Computed values

| crystal | method | remark | result |
|---|---|---|---|
| Al₀.₃₇₅Ga₀.₆₂₅As₀.₆₂₅Sb₀.₃₇₅/In₀.₁₂₅Ga₀.₈₇₅As₀.₆₂₅Sb₀.₃₇₅ heterojunction on InP(001) | HSE06+SOC | - | CBO (In₀.₁₂₅Ga₀.₈₇₅As₀.₆₂₅Sb₀.₃₇₅ relative to Al₀.₃₇₅Ga₀.₆₂₅As₀.₆₂₅Sb₀.₃₇₅) -0.430 eV; VBO (Al₀.₃₇₅Ga₀.₆₂₅As₀.₆₂₅Sb₀.₃₇₅ relative to In₀.₁₂₅Ga₀.₈₇₅As₀.₆₂₅Sb₀.₃₇₅) -0.195 eV; calculated energy gap of Al₀.₃₇₅Ga₀.₆₂₅As₀.₆₂₅Sb₀.₃₇₅ 1.22 eV; calculated energy gap of In₀.₁₂₅Ga₀.₈₇₅As₀.₆₂₅Sb₀.₃₇₅ 0.596 eV |
| β-(AlₓGa₁₋ₓ)₂O₃ (x = 0.125)/β-(AlₓGa₁₋ₓ)₂O₃ (x = 0.75) heterojunction on β-Al₀.₅Ga₁.₅O₃(001) | a dielectric-dependent hybrid+SOC | - | CBO (β-Al₁.₅Ga₀.₅O₃ relative to β-Al₀.₂₅Ga₁.₇₅O₃) 1.13 eV; calculated energy gap of β-Al₀.₂₅Ga₁.₇₅O₃ 5.35 eV; calculated energy gap of β-Al₁.₅Ga₀.₅O₃ 6.75 eV |
| Zn0.0625Cd0.9375Se/Cd0.8125Mg0.1875Se on Zn0.125Cd0.875Se(001) | HSE06+SOC | - | CBO (Cd₀.₈₁₂₅Mg₀.₁₈₇₅Se relative to Zn₀.₀₆₂₅Cd₀.₉₃₇₅Se) 0.184 eV; VBO (Zn₀.₀₆₂₅Cd₀.₉₃₇₅Se relative to Cd₀.₈₁₂₅Mg₀.₁₈₇₅Se) 0.148 eV; calculated energy gap of Zn₀.₀₆₂₅Cd₀.₉₃₇₅Se 1.41 eV; calculated energy gap of Cd₀.₈₁₂₅Mg₀.₁₈₇₅Se 1.74 eV |
| K0.5Ag0.5SbO3/KTaO3 on KTaO3(001) | a dielectric-dependent hybrid+SOC | this method failed a lab check: barrier for electrons | CBO (KTaO₃ relative to K₀.₅Ag₀.₅SbO₃) 2.16 eV |
| In0.25Al0.375Ga0.375As/In0.3125Ga0.6875As on Al0.0625Ga0.9375As(110) | HSE06+SOC | - | CBO (In₀.₃₁₂₅Ga₀.₆₈₇₅As relative to In₀.₂₅Al₀.₃₇₅Ga₀.₃₇₅As) -0.399 eV; VBO (In₀.₂₅Al₀.₃₇₅Ga₀.₃₇₅As relative to In₀.₃₁₂₅Ga₀.₆₈₇₅As) -0.231 eV; calculated energy gap of In₀.₂₅Al₀.₃₇₅Ga₀.₃₇₅As 1.53 eV; calculated energy gap of In₀.₃₁₂₅Ga₀.₆₈₇₅As 0.902 eV |
| ZnO/CdₓZn₁₋ₓO (x = 0.25) heterojunction on ZnO(0001) | HSE06+SOC | - | CBO (Cd₀.₂₅Zn₀.₇₅O relative to ZnO) -0.549 eV; calculated energy gap of ZnO 2.47 eV; calculated energy gap of Cd₀.₂₅Zn₀.₇₅O 1.86 eV |
| In₀.₉₃₇₅Al₀.₀₆₂₅As₀.₈₇₅Sb₀.₁₂₅/AlₓGa₁₋ₓSb (x = 0.5) heterojunction on GaSb(001) | HSE06+SOC | - | CBO (Al₀.₅Ga₀.₅Sb relative to In₀.₉₃₇₅Al₀.₀₆₂₅As₀.₈₇₅Sb₀.₁₂₅) 1.20 eV; VBO (In₀.₉₃₇₅Al₀.₀₆₂₅As₀.₈₇₅Sb₀.₁₂₅ relative to Al₀.₅Ga₀.₅Sb) -0.269 eV; calculated energy gap of In₀.₉₃₇₅Al₀.₀₆₂₅As₀.₈₇₅Sb₀.₁₂₅ 0.250 eV; calculated energy gap of Al₀.₅Ga₀.₅Sb 1.18 eV |
| InₓAl₁₋ₓP (x = 0.875)/InP heterojunction on InP(001) | HSE06+SOC | - | CBO (InP relative to In₀.₈₇₅Al₀.₁₂₅P) -0.167 eV; VBO (In₀.₈₇₅Al₀.₁₂₅P relative to InP) -0.0215 eV; calculated energy gap of In₀.₈₇₅Al₀.₁₂₅P 1.57 eV; calculated energy gap of InP 1.38 eV |